Simulation summary

[PBEsol] MgTiRhIn in F-43m (remark: doubtful): mean high-frequency relative permittivity = 25.06, zero-frequency electronic refractive index (directional average) = 5.006
[optB88-vdW] rhombohedral ordered Ga2Se0.5Te2.5 in R-3m, No. 166: density of electronic states g(E) within roughly 0.2 eV on either side of the Fermi level = 0.482 states/eV per atom
[PBEsol] rhombohedral SbAlF6 in R-3, No. 148: theoretical smallest direct gap = 4.636 eV
[optB88-vdW] Ba2Ca8ZnCd in I4/mmm: mean atomic volume = 39.3 Å3/atom